Simulation summary

Ir2Rh4Al3Cd3 in Pmmm, on the lattice of Ir2Rh4Al3Ga3; DFT (r2SCAN); DOS near E_F (about ±0.4 eV): 0.291 states/eV per atom